Computed values

Formula & Symmetry & System & Functional & Remark & E$_{f}$ [eV] \\
\hline
AuCu$_{4}$Zr & F-43m, cubic & V$_\text{Au}^{×}$ defect, 24-atom supercell, referenced to the pure elements & vdW-DF2 & - & 1.80 \\
Cd$_{3}$Mg$_{3}$O$_{8}$Zn$_{2}$ & Amm2, orthorhombic & Zn$_\text{Mg}^{×}$ defect (site 3 of 3), 32-atom supercell, referenced to the pure elements & r2SCAN & - & 2.77 \\
Ga$_{4}$Ir$_{3}$PdY$_{2}$ & P-4m2, tetragonal & V$_\text{Ga}^{×}$ defect (site 1 of 3), 30-atom supercell, referenced to the pure elements & HSE06 & doubtful: it includes the strain energy of another functional's geometry & 1.51 \\
AlNb$_{5}$W$_{4}$ & P4/mmm, tetragonal & Al$_\text{W}^{×}$ defect (14-fold site), 40-atom supercell, referenced to the pure elements & PBEsol & - & 0.12 \\
MoN$_{2}$Nb & Pmma, orthorhombic & V$_\text{Mo}^{×}$ defect, 32-atom supercell, referenced to the pure elements & r²SCAN+D3(BJ) & doubtful: it includes the strain energy of another functional's geometry & 1.59 \\
CuPt$_{8}$Y$_{3}$ & P1, triclinic & O$_\text{i}^{×}$ defect, 36-atom supercell, referenced to the pure elements & MS-B86bl & doubtful: it includes the strain energy of another functional's geometry & -1.15 \\
AuCr$_{4}$InS$_{8}$ & F-43m, cubic & V$_\text{Cr}^{×}$ defect, 28-atom supercell, referenced to the pure elements & PBEsol & - & 2.91 \\
TaWMo14 & P4/mmm & neutral Ta-on-Mo antisite (site 2 of 5), 32-atom cell, from the pure elements & r²SCAN+SOC & doubtful: it includes the strain energy of another functional's geometry & -0.59 \\
La$_{6}$RhZn$_{2}$ & P-62m, hexagonal & V$_\text{Zn}^{×}$ defect, 27-atom supercell, referenced to the pure elements & vdW-DF2 & doubtful: it includes the strain energy of another functional's geometry & 1.35 \\
Sc2Se3 & C2/c & neutral Se interstitial, 30-atom cell, Se-rich & AM05 & doubtful: it includes the strain energy of another functional's geometry & 0.94 \\
MoS$_{6}$Se$_{2}$W$_{3}$ & P-6m2, hexagonal & V$_\text{W}^{×}$ defect (next to 3 S and 3 Se), 36-atom supercell, referenced to the pure elements & LDA & doubtful: it includes the strain energy of another functional's geometry & 5.39 \\
NbO$_{5}$Se & P1, triclinic & Ar$_\text{i}^{×}$ defect, 28-atom supercell, referenced to the pure elements & PBEsol & - & 1.68 \\
Hf5Ta2C7 & P-1 & neutral C vacancy (next to 3 Hf and 3 Ta), 28-atom cell, from the pure elements & PET-OMAD-S (machine-learned potential) & - & 1.54 \\
S$_{9}$TaTeW$_{4}$ & R3m, rhombohedral & Te$_\text{W}^{×}$ defect (site 1 of 4), 45-atom supercell, referenced to the pure elements & PET-OMat-S (machine-learned potential) & doubtful: it includes the strain energy of another functional's geometry & 5.64 \\
OY$_{3}$ & P6$_{3}$22, hexagonal & C$_\text{i}^{×}$ defect, supercell size: 24 atoms, chemical potential limit: Y-rich & MACE-MPA-0 (machine-learned potential) & - & -0.91 \\
CoIr$_{2}$Ti$_{4}$ & R-3m, rhombohedral & Co$_\text{Ir}^{×}$ defect, 28-atom supercell, referenced to the pure elements & PBEsol & - & 1.18 \\
BeCd$_{2}$Te$_{8}$Zn$_{5}$ & R3m, rhombohedral & Te$_\text{Cd}^{×}$ defect (site 2 of 2), 48-atom supercell, referenced to the pure elements & PBEsol & - & 2.59 \\
Ba$_{2}$BiO$_{6}$Sc & R-3, rhombohedral & V$_\text{Ba}^{×}$ defect, 30-atom supercell, referenced to the pure elements & LDA & doubtful: it includes the strain energy of another functional's geometry & 10.31 \\
Al$_{3}$As$_{4}$Ga & I-42m, tetragonal & Ga$_\text{Al}^{×}$ defect (site 2 of 2), 32-atom supercell, referenced to the pure elements & WC & doubtful: it includes the strain energy of another functional's geometry & 0.30 \\
MnAsS4 & - & neutral As-on-S antisite (next to 1 As and 2 Mn) in a sheet, 36-atom cell, from the pure elements & r2SCAN & - & 1.22 \\
Nb2AuC & R-3m & neutral Nb interstitial, 28-atom cell, from the pure elements & HSE06 & doubtful: it includes the strain energy of another functional's geometry & 2.05 \\
aluminum thiophosphate (AlPS$_{4}$) & C2/m, monoclinic & P$_\text{i}^{×}$ defect, 48-atom supercell, referenced to the pure elements & PBEsol+D3(BJ) & doubtful: it includes the strain energy of another functional's geometry & 2.08 \\
GaAlAs2 & P3m1 & neutral As vacancy (site 5 of 6), 48-atom cell, from the pure elements & PET-OMat-S (machine-learned potential) & - & 3.68 \\
HgZn2SSe2 & P3m1 & neutral S-on-Se antisite (next to 1 Hg and 3 Zn), 24-atom cell, from the pure elements & r²SCAN+SOC & - & -0.13 \\